{"compound": "HfO₂-on-SiO₂ dielectric stack on the (110) surface of silicon", "system": "Si atom (bonded to 4 O at 1.58 to 1.81 Å; 3.3 Å from the defect's centre; 1.3 Å into the amorphous SiO2 from the Si/SiO2 interface at the channel's upper face) at a Si dangling bond (backed by three Si, a centre of the Pb family) (charge +1; 0.5 Å into the Si from the Si/SiO2 interface at the channel's upper face) in a stack", "method": "HSE06 ΔSCF", "remark": "atoms' shifts narrowly missed their lab check; one small model of the interface; the frozen core made Si's shifts 12% too large in test molecules", "core-level Si 2p binding-energy shift (relative to the same atom without the defect) [eV]": 0.88}